{"compound": "orthorhombic MnCoAs", "space_group": "No. 62", "method": "r2SCAN meta-GGA", "average volume of manganese atoms by Bader partitioning [Å^3]": 11.1, "average volume of cobalt atoms by Bader partitioning [Å^3]": 11.6, "average volume of arsenic atoms by Bader partitioning [Å^3]": 17.1}
{"compound": "orthorhombic Ti6Rh5Cu", "space_group": "No. 71", "method": "r2SCAN meta-GGA", "average volume of titanium atoms by Bader partitioning [Å^3]": 9.8, "average volume of rhodium atoms by Bader partitioning [Å^3]": 20.3, "average volume of copper atoms by Bader partitioning [Å^3]": 15.2}
{"compound": "monoclinic NdSBr", "space_group": "No. 14", "method": "r2SCAN+rVV10", "average volume of neodymium atoms by Bader partitioning [Å^3]": 19.3, "average volume of sulfur atoms by Bader partitioning [Å^3]": 29.2, "average volume of bromine atoms by Bader partitioning [Å^3]": 35.6}
{"compound": "monoclinic Ca2Cu2US5", "space_group": "No. 12", "method": "r2SCAN meta-GGA", "average volume of calcium atoms by Bader partitioning [Å^3]": 13.9, "average volume of copper atoms by Bader partitioning [Å^3]": 13.1, "average volume of uranium atoms by Bader partitioning [Å^3]": 19.0, "average volume of sulfur atoms by Bader partitioning [Å^3]": 26.7}
{"compound": "cubic La3InB", "space_group": "No. 221", "method": "r2SCAN meta-GGA", "average volume of lanthanum atoms by Bader partitioning [Å^3]": 27.3, "average volume of indium atoms by Bader partitioning [Å^3]": 51.2, "average volume of boron atoms by Bader partitioning [Å^3]": 19.8}
{"compound": "monoclinic HI3O8", "space_group": "No. 14", "method": "r2SCAN+rVV10", "average volume of hydrogen atoms by Bader partitioning [Å^3]": 1.5, "average volume of iodine atoms by Bader partitioning [Å^3]": 14.9, "average volume of oxygen atoms by Bader partitioning [Å^3]": 14.2}
{"compound": "monoclinic Ba8PdPtAg2", "space_group": "No. 10", "method": "r2SCAN meta-GGA", "average volume of barium atoms by Bader partitioning [Å^3]": 45.1, "average volume of palladium atoms by Bader partitioning [Å^3]": 50.4, "average volume of platinum atoms by Bader partitioning [Å^3]": 50.7, "average volume of silver atoms by Bader partitioning [Å^3]": 57.2}
{"compound": "orthorhombic BaIn2", "space_group": "No. 74", "method": "r2SCAN meta-GGA", "average volume of barium atoms by Bader partitioning [Å^3]": 30.3, "average volume of indium atoms by Bader partitioning [Å^3]": 33.7}